Computed values

CH2C(O)CHC(C)O* → CH2C(O)CHCC* + O* on Co(0001)
functional: optB88-vdW//rev-vdW-DF2
remark: the same calculation in rev-vdW-DF2 missed its lab check
activation barrier relative to the adsorbed reactant: 0.98 eV

Al(CH3)F* → AlF* + CH3* on Mo(321)
functional: RPBE//rev-vdW-DF2
activation barrier relative to the adsorbed reactant: 0.05 eV

SiBr4* dissociation into SiBr3* and Br* on the Si-terminated C49-TiSi2(021) surface (a < c < b)
functional: optB88-vdW//rev-vdW-DF2
remark: the same calculation in rev-vdW-DF2 missed its lab check
activation barrier relative to the adsorbed reactant: 0.22 eV
apparent activation barrier, referenced to the gas-phase reactant: -0.34 eV

MoOCl3(ads) → MoCl3(ads) + O(ads) on Si-terminated Mo3Si(110)
functional: RPBE//rev-vdW-DF2
remark: the barrier may be too low, as DFT didn't follow the whole path
activation barrier relative to the adsorbed reactant: 0.40 eV
apparent activation barrier, referenced to the gas-phase reactant: -0.79 eV

reaction Rh(MeCp)(chd)* → Rh(cyclo[C(CH2)CHCHCHCH])(chd)* + H* on Rh(211), chd: 1,3-cyclohexadiene
functional: optB88-vdW//rev-vdW-DF2
remark: the same calculation in rev-vdW-DF2 missed its lab check
activation barrier relative to the adsorbed reactant: 0.55 eV
apparent activation barrier, referenced to the gas-phase reactant: -2.52 eV

HCHO* → CH2* + O* on W(110)
functional: RPBE//rev-vdW-DF2
activation barrier relative to the adsorbed reactant: 0.32 eV
apparent activation barrier, referenced to the gas-phase reactant: -1.35 eV

surface reaction NiCl2_ads → NiCl_ads + Cl_ads on NiSi(111), Ni/Si termination
functional: rev-vdW-DF2
remark: this method missed its lab check; it probably has a faster way to split
activation barrier relative to the adsorbed reactant: 0.20 eV
apparent activation barrier, referenced to the gas-phase reactant: -3.94 eV

fluorine transfer from adsorbed SiCl2F to the Si-terminated (10-11) surface of hexagonal MoSi2 to form adsorbed SiCl2
functional: RPBE//rev-vdW-DF2
activation barrier relative to the adsorbed reactant: 0.09 eV